{"compound": "atomically adsorbed iodine on Co-covered CoSi₂(111) (Si-terminated, initial Co coverage 5.4 per nm²)", "system": "1.12 nm² cell", "method": "r2SCAN+rVV10//rev-vdW-DF2", "remark": "the same calculation in rev-vdW-DF2 missed its lab check on clean surfaces; may include the slab's own magnetism", "surface binding energy of the adsorbate, Eb (negative if bound) [eV]": -3.09, "adsorption energy difference from the bare surface (positive if weaker) [eV]": -0.45}
{"compound": "the reaction Ru(CH3)Cp(CO)2* → Ru(cyclo[CCHCHCHCH])(CH3)(CO)2* + H* on Ru(0001) precovered with 7.5 NH per nm²", "system": "1.59 nm² cell", "method": "harmonic transition-state theory on RPBE//rev-vdW-DF2", "remark": "the layer has a lower arrangement that the search missed; may be too fast, as any rise to the separated fragments isn't counted", "base-10 logarithm of the reaction probability per incident gas molecule at 300 °C, if not blocked by the layer": -17.4}
{"compound": "InAl₇N₈", "space_group": "No. 8", "system": "Be_{Al}, an ordered alloy, on the 4b site with 4 N neighbours at a mean 1.89 Å", "method": "DD-RSH-CAM", "Be displacement from the ideal lattice site, charge state +1 [angstrom]": 0.49}
{"compound": "gaseous AsMe2(OtBu)", "system": "name: (tert-butoxy)dimethylarsine", "method": "ωB97M-V//ωB97X-D3(BJ)", "ΔE for cation relaxation from the neutral equilibrium structure [eV]": -0.56}
{"compound": "zinc-blende GaSb", "space_group": "F-43m", "system": "Ni on Ga's site, net spin 2 μB at charge -1 and 1 μB at charge -2", "method": "r2SCAN", "remark": "one charge would lose its carrier to a band; such barriers missed their lab check, and real ones can be far lower", "Marcus activation energy for electron capture by the defect in charge state -1 [eV]": 0.13, "Marcus-theory energy barrier to hole capture, initial charge -2 [eV]": 0.61}
{"compound": "3C-SiC", "space_group": "F-43m", "system": "Ni on Si's site, 3C polytype, charge +1, spin 1/2, about C3v symmetry, nucleus: Si with 4 C at 1.87 to 1.89 Å, 3.13 Å from the atom with the most spin, mean of 3 alike", "method": "r2SCAN on HSE06 geometries", "remark": "the isotropic part lacks core polarization", "²⁹Si Fermi contact term [MHz]": -12.2, "anisotropic HF interaction constant b for ²⁹Si (defined by A∥ = a + 2b) [MHz]": -2.06}
{"compound": "pristine GaN(101̄0)", "system": "C atom (in CH3; bonded to 3 H, and to Ga of the surface) of reacted Pt(MeCp)Me3 (split into C8H13Pt (on Ga and N) and CH3 (on Ga)), coverage 1.01 per nm²", "method": "HSE06 ΔSCF on r2SCAN+rVV10 geometries", "remark": "its lab check passed, but had no case like this; other products may be lower", "EB(C 1s) (adsorbate-free surface E_vac = 0, calibrated to one experimental line) [eV]": 288.42}
{"compound": "In-Ga-Zn oxide (amorphous, 5:1:6 metal atomic ratio)", "system": "O atom (bonded to 3 In and 1 Zn; 2.94 Å from the defect) at interstitial H (charge -1; as H on metal; nearest metals Zn at 1.7 Å, In at 1.9 Å, Zn at 2.2 Å, Zn at 3.3 Å and Zn at 3.3 Å)", "method": "LAK on r2SCAN geometries", "remark": "such values missed their lab check; a learned potential made the glass; usually not the lowest form at this charge", "¹⁷O QCC (C_Q) [MHz]": -1.56}